DFT results

PBE+D3(BJ) run on Al2NP [Amm2] (remark: doubtful) finished: a-axis lattice constant = 3.785 angstrom, b-axis length = 5.172 angstrom
DFT (PBEsol) run on GaInCu₂O₄ [P-3m1] finished: a-axis lattice constant = 3.138 angstrom, lattice constant c = 11.54 angstrom, crystal density = 6.338 g/cm3, average nearest-neighbor distance = 1.899 angstrom, shortest bond length from O to its first coordination sphere = 1.833 angstrom, d_max from O to its first coordination shell = 2.047 angstrom
DFT (PBEsol) run on pyrite-type CdS₂, uniaxial strain ε = +1% along [111] finished: a-axis lattice constant = 6.293 angstrom, crystal density = 4.706 g/cm3, average nearest-neighbor distance = 2.278 angstrom, shortest bond length from Cd to its first coordination sphere = 2.678 angstrom, d_max from Cd to its first coordination shell = 2.687 angstrom, average transverse strain = -0.330 % [measured: unstrained CdS2 (pyrite, Pa-3): a = 6.303 Å]
DFT (PBE) run on Ru₂CaSrO₆ [I-42m], (001) biaxial strain, ε = +1% finished: a-axis lattice constant = 5.544 angstrom, lattice constant c = 7.932 angstrom, crystal density = 5.801 g/cm3, average nearest-neighbor distance = 2.097 angstrom, shortest bond length from Ca to its first coordination sphere = 2.423 angstrom, d_max from Ca to its first coordination shell = 2.423 angstrom
DFT (PBE) run on Sn₁₂Fe₄Er [Im-3] finished: a-axis lattice constant = 9.320 angstrom
PBE+U run on V₃YSr₂O₉ [P1] finished: a-axis lattice constant = 5.556 angstrom, b-axis length = 5.571 angstrom, lattice constant c = 6.785 angstrom
DFT (PBEsol) run on ordered NbAs₀.₂₅P₀.₇₅ [C2], (010) biaxial strain, ε = +2.25% finished: a-axis lattice constant = 4.844 angstrom, b-axis length = 11.14 angstrom, lattice constant c = 4.844 angstrom, crystal density = 6.856 g/cm3, average nearest-neighbor distance = 2.544 angstrom, shortest bond length from P to its first coordination sphere = 2.521 angstrom
PBE+D3(BJ) run on ReAsF [P-6m2], at 1 GPa finished: a-axis lattice constant = 2.818 angstrom, lattice constant c = 12.63 angstrom, crystal density = 10.71 g/cm3, average nearest-neighbor distance = 2.481 angstrom, shortest bond length from F to its first coordination sphere = 2.376 angstrom, d_max from F to its first coordination shell = 2.376 angstrom
rev-vdW-DF2 run on MoW₂NbSe₈ [Pmm2] finished: a-axis lattice constant = 3.342 angstrom, b-axis length = 12.93 angstrom, lattice constant c = 5.788 angstrom, crystal density = 7.892 g/cm3, average nearest-neighbor distance = 2.550 angstrom, shortest bond length from Se to its first coordination sphere = 2.541 angstrom
DFT (PBEsol) run on Co3Pd4Ni3 [Cm], -0.8% uniaxial strain along [100] finished: a-axis lattice constant = 15.69 angstrom, b-axis length = 2.626 angstrom, lattice constant c = 6.123 angstrom, crystal density = 10.56 g/cm3, average nearest-neighbor distance = 2.481 angstrom, shortest bond length from Ni to its first coordination sphere = 2.395 angstrom
DFT (PBEsol) run on CuAl5 [P-3m1], -4.5% uniaxial strain along [0001] finished: a-axis lattice constant = 2.875 angstrom, lattice constant c = 25.65 angstrom, crystal density = 3.590 g/cm3, average nearest-neighbor distance = 2.664 angstrom, shortest bond length from Al to its first coordination sphere = 2.537 angstrom, d_max from Al to its first coordination shell = 2.875 angstrom
DFT (PBE) run on SnTe₂, free-standing 2D crystal finished: a-axis lattice constant = 4.130 angstrom, average nearest-neighbor distance = 2.978 angstrom, separation of the outermost nuclei along the surface normal = 3.568 angstrom